amorphous indium gallium oxide with an atomic In:Ga ratio of 3:1, In atom (bonded to 6 O; 3.20 Å from the defect) at interstitial H (charge +1; as a hydroxyl; nearest metals In at 2.5 Å, In at 2.7 Å, In at 2.7 Å, In at 2.9 Å and In at 3.2 Å) by LAK on r2SCAN geometries (remark: such values missed their lab check, which had only other elements; a learned potential made the glass) → quadrupole coupling constant C_Q of ¹¹⁵In -212 MHz
am-InGaZnO₄, In atom (bonded to 6 O; 3.56 Å from the defect) at interstitial H (charge -1; as a hydroxyl; nearest metals Ga at 2.4 Å, Zn at 2.7 Å, In at 2.7 Å, Ga at 2.9 Å and Ga at 3.0 Å) by HSE06 on r2SCAN geometries (remark: such values missed their lab check, which had only other elements; a learned potential made the glass; metals trap two of the electrons, and in HSE06 such forms are almost never as stable as charge +1; includes a lasting rearrangement of the glass) → quadrupole coupling constant C_Q of ¹¹⁵In 277 MHz
amorphous indium gallium oxide with an atomic In:Ga ratio of 2:1, In atom (bonded to 6 O at 2.10 to 2.42 Å), pristine structure from quench run 1 by HSE06 on r2SCAN geometries (remark: such values missed their lab check, which had only other elements; a learned potential made the glass) → quadrupole coupling constant C_Q of ¹¹⁵In 228 MHz
amorphous In-Zn oxide (In:Zn = 1:1), In atom (bonded to 5 O; to 4 O without the defect; 2.72 Å from the defect) at interstitial H (charge -1; as a hydroxyl; nearest metals In at 2.7 Å, In at 2.7 Å, In at 2.9 Å, In at 3.1 Å and Zn at 3.1 Å) by HSE06 on r2SCAN geometries (remark: such values missed their lab check, which had only other elements; a learned potential made the glass; it may ionize in a larger cell; metals trap two of the electrons, and in HSE06 such forms are almost never as stable as charge +1; includes a lasting rearrangement of the glass) → quadrupole coupling constant C_Q of ¹¹⁵In -200 MHz
amorphous In-Ga-Zn-O (In:Ga:Zn = 2:1:3), In atom (bonded to 6 O at 2.05 to 2.38 Å), pristine structure from quench run 1 by LAK on r2SCAN geometries (remark: such values missed their lab check, which had only other elements; a learned potential made the glass; the sign means little, as η is near 1) → quadrupole coupling constant C_Q of ¹¹⁵In -304 MHz
amorphous In-Ga-Zn-O (In:Ga:Zn = 4:1:1), In atom (bonded to 6 O; 3.77 Å from the defect) at an O vacancy (charge 0; the missing O was bonded to 3 In and 1 Ga; nearest metals Ga at 1.5 Å, In at 1.8 Å, In at 2.3 Å, In at 2.8 Å and In at 3.8 Å) by r2SCAN (remark: such values missed their lab check, which had only other elements; a learned potential made the glass) → quadrupole coupling constant C_Q of ¹¹⁵In 271 MHz, EFG tensor asymmetry 0.17
amorphous In-Ga-Zn-O (In:Ga:Zn = 4:2:3), In atom (with a share of the trapped electrons; neighbours O at 2.13, 2.14, 2.14 and 2.32 Å; nearest metal Ga at 2.61 Å; 4.18 Å from the defect) at interstitial H (charge -1; as a hydroxyl; nearest metals Zn at 2.3 Å, Ga at 2.3 Å, Zn at 2.6 Å, Zn at 2.7 Å and In at 2.7 Å) by HSE06 on r2SCAN geometries (remark: such values missed their lab check, which had only other elements; a learned potential made the glass; metals trap two of the electrons, and in HSE06 such forms are almost never as stable as charge +1) → quadrupole coupling constant C_Q of ¹¹⁵In -278 MHz, EFG tensor asymmetry 0.25
amorphous In-Ga-Zn oxide (In:Ga:Zn = 3:1:1), In atom (bonded to 6 O at 2.13 to 2.27 Å), defect-free, quenched sample 3 by r2SCAN with semicore states (remark: such values missed their lab check, which had only other elements; a learned potential made the glass) → quadrupole coupling constant C_Q of ¹¹⁵In -106 MHz